At the Boltzmann equation in r2SCAN+U, with Li's mass set to 1 level, LiW3O5N [Cmc21] (temperature: 300, mass of: Li, mass: 1.0) shows an orientation-averaged phonon thermal conductivity at 300 K from the Boltzmann transport equation using r²SCAN+U and a modified mass for one element of 31.00 W/m·K, a phonon thermal conductivity κ_ph in the best heat-conducting direction at 300 K with the mass of one atomic species altered (Boltzmann transport, r2SCAN with a Hubbard U correction) of 47.14 W/m·K, a lattice thermal conductivity along the least conductive direction at 300 K (BTE, r2SCAN+U, atomic mass of one element modified) of 1.09 W/m·K, a max/min anisotropy of κ_lat at 300 K from the r2SCAN+U phonon BTE with mass substitution on one element of 43.27, an isotopically pure κ_lat at 300 K (orientational average, phonon BTE, r²SCAN+U, mass substitution on one element) of 31.49 W/m·K and a mean relative phonon linewidth at 300 K (BTE, r2SCAN+U, one element's mass changed) of 2.65 %.
At the DFT (r2SCAN) level, titanium tantalum nitride (Ti2TaN3) [No. 194] shows a compression modulus of 316 GPa.
According to r2SCAN+U, the (110) surface plane of cubic SrMnO3 has an E_surf of 1.38 J/m².
At the r2SCAN+D4 level, Bi2As2O5S [No. 2] shows an ε(0) of 22.8.